Ba2AlTaO6 in Fm-3m, at 15 GPa by DFT-LDA -> average volume per atom 11.5 Å3/atom
K₂BaSnI₆ in R3, uniaxial strain ε = -1.6% along [11-20] by HSE06 hybrid DFT -> cell length a 8.728 angstrom, c-axis lattice parameter 22.76 angstrom, D_calc 3.676 g/cm^3, nearest-neighbor distance averaged over all atoms 3.286 angstrom, shortest Ba nearest-neighbour distance 3.420 angstrom, distance from barium to the furthest atom in its first coordination sphere 3.476 angstrom
Mn2VO4 in C2/m by DFT (PBEsol) (remark: not the ground state) -> Θ_D (elastic) 397.0 K
Ga3NPSb in P3m1 by DFT (PBEsol) -> lowest Γ-point phonon frequency excluding acoustic modes (imaginary reported as negative) 44.34 cm-1, electron-phonon coupling parameter 0.664, electronic mean free path ℓ at 300 K 5.014 nm